Computed values

CoPtCu [P4/nmm] by DFT-PBEsol => magnetization M 0.64 μB/atom
Fr6S2IBr [P-6m2] by hybrid DFT (HSE06) => effective mass of electrons 0.32 m_0
orthorhombic AgCsSiC [Ama2] by DFT (r2SCAN) => ε_s 7.8
rhombohedral VS2 (vanadium sulfide) [R3m], uniaxial ε_[1-100] = -3.6%, ε_⊥ = 0 by HSE06+D3(BJ) (remark: doubtful) => theoretical energy band gap 0.23 eV